formula & case & theory & remark & result \\
\hline
bare GaAs(110) & Cl atom (bonded to Hf, and to Ga of the surface; one of 2 alike) of intact adsorbed HfCl4, coverage 0.74 per nm² & HSE06 ΔSCF on r²SCAN+rVV10 geometries & its lab check passed, but had no case like this & Cl 2p3/2 XPS peak position on a binding-energy scale zeroed at the adsorbate-free surface's vacuum level and calibrated with one measured line 203.96 eV \\
Pca2₁ ZrO$_{2}$ with 6.25% Gd on cation sites, compensated by vacancies on 1.56% of O sites & 0% biaxially strained (001) film, disorder represented by a single Zr$_{30}$Gd$_{2}$O$_{63}$ SQS, concerted polarization flip via Pbcm as the oxygens pass between cations from one side of their plane to the other & LDA & the same calculation in r2SCAN+rVV10 missed its lab check; real films switch at far lower fields & intrinsic coercive field for forward switching, from the steepest slope of the energy path 17.0 MV/cm; intrinsic coercive field from max. dE/dP along the path, backward switching 15.2 MV/cm \\
bare AlN(10-10) & reaction Hf(NMe2)4 → Hf(NMe2)3* + NMe2* (dissociative adsorption), 0.93 nm² cell & transition-state theory on rev-vdW-DF2//r²SCAN+rVV10 & r2SCAN+rVV10 missed its lab check on barriers; a barrierless path may exist; a higher saddle may lie on the way; a lower path may exist; crowded by its periodic images; the saddle covers only a later part of the step & log10 of the rate constant in s⁻¹ from the start of the path at 100 °C 10.3; log10 of the rate constant in s⁻¹ from the start of the path at 200 °C 10.8; log10 of the rate constant in s⁻¹ from the start of the path at 300 °C 11.2; log10 of the rate constant in s⁻¹ from the start of the path at 400 °C 11.5 \\
amorphous SiO2 with 4.1 OH per nm² & reaction O-H* + HfCl4 → O-HfCl3* + HCl, 1.45 nm² cell, gas at 10 Pa & transition-state theory on optB88-vdW//r²SCAN+rVV10 & not checked against measurements; one patch of a glass that a learned potential made; the slab has a lower form & k$_{B}$ T² d ln k$_{des}$/dT for the gaseous product at 250 °C 0.41 eV; log10 of the first-order rate constant for desorption of the gaseous product in s⁻¹ at 250 °C 11.7 \\
amorphous MoO$_{3}$ with 4.1 OH/nm² (model of the native oxide on Mo) & methoxo(methyl)bis(methylcyclopentadienyl)hafnium adsorbed, surface cell area 1.46 nm² & r²SCAN+rVV10 & not checked against measurements; a lower, reacted state exists; an electron probably moves on adsorption; one patch of a glass that a learned potential made & energy of molecular adsorption, with negative values meaning bound -1.09 eV \\
Mo thermal ALD on Mo(110) with MoI$_{4}$ as the precursor and CH$_{3}$OH as the co-reactant & doses: 10 Pa for 2 s then 100 Pa for 10 s, with 5 s purges & a mean-field microkinetic model on optB88-vdW//rev-vdW-DF2 (worse than guessing on published processes) & this model missed its lab check; unlimited, CVD-like growth from an endless supply of gas, with solid C favoured & net Mo growth per cycle at 400 °C 55 atoms/nm² \\
reaction Mo(NH2)Cp2* → Mo(NH2)(Cp)* + (Cp)* on Mo/N-terminated β-Mo2N(001) & - & rev-vdW-DF2 & this method missed its lab check & activation barrier relative to the adsorbed reactant 0.73 eV \\
excess carbon atom in a-Ti$_{42}$Si$_{8}$N$_{50}$ & without quantum tunnelling, averaged across cells & RPBE + harmonic transition-state theory on rescaled r²SCAN geometries and vibrations & not checked against measurements; the glass itself settled at a saddle, which makes this unsure; a site's energy may be too low, if the glass itself settled; for H in metallic glasses such barriers are mostly above the measured ones; a learned potential made the glass; may be off by several orders of magnitude & log10 of the diffusion coefficient in m²/s at 25 °C -61.2; log10 of the diffusion coefficient in m²/s at 100 °C -50.3; log10 of the diffusion coefficient in m²/s at 400 °C -30.7 \\
gaseous GeH3(OSiMe3)⁺ & doublet, cation of: (trimethylsiloxy)germane & ωB97X-D3(BJ) & - & zero-point vibrational energy 3.738 eV \\
elementary step *Mo(OH)Cl$_{4}$ → *MoOCl$_{4}$ + *H on tetragonal-phase MoSi$_{2}$(110) with mixed Mo/Si termination & - & optB88-vdW//rev-vdW-DF2 & this method puts whole depositions too far uphill & reaction energy with each species adsorbed separately 0.05 eV \\
gaseous MoCl3I & name: trichloroiodomolybdenum & ωB97M-V//ωB97X-D3(BJ) & not checked against measurements & adiabatic ionization energy 8.70 eV; adiabatic electron affinity 3.03 eV \\
Mo in place of one Pd atom in the top plane of the Pd(100) surface & - & rev-vdW-DF2 & - & height h of Mo above the top atoms of the bare surface -0.25 Å; off-center displacement of Mo 0.25 Å; nearest Mo–Pd separation 2.58 Å; partial charge on Mo from Bader analysis 0.99 e; maximum host-atom displacement 0.21 Å \\